First-principles data

Ag5Cu (P-3m1), (11-20) facet, slab thickness = 8.5 Å
functional: DFT (LDA)
remark: doubtful: it includes the strain energy of another functional's geometry
surface energy: 1.32 J/m²

Hf6Zr2N (Fm-3m), (111) facet, slab thickness = 5.1 Å
functional: DFT-PBEsol
surface energy: 1.83 J/m²

NbCoB2 (Pnma), (010) facet, slab thickness = 4.7 Å
functional: PET-OMAD-S (machine-learned potential)
surface energy: 3.32 J/m²

Zr8Cu (I4/mmm), (001) surface, 6.3 Å film
functional: r2SCAN+D3(BJ)
surface energy: 1.80 J/m²

Pd4Ni2Ge2Si (Amm2), (010) facet, slab thickness = 16.3 Å
functional: DFT (r2SCAN)
surface energy: 1.66 J/m²

VMo4 (C2/m), (001) facet, slab thickness = 10.7 Å
functional: PET-MAD-S 1.6 (machine-learned potential)
surface energy: 3.36 J/m²

Pd2NiSn4 (R-3m), (10-11) facet, slab thickness = 7.2 Å
functional: hybrid DFT (HSE06)
remark: doubtful: it includes the strain energy of another functional's geometry
surface energy: 0.77 J/m²

CsGdTe4 (P4/nbm), (100) facet, slab thickness = 6.8 Å
functional: DFT (r2SCAN)
surface energy: 0.34 J/m²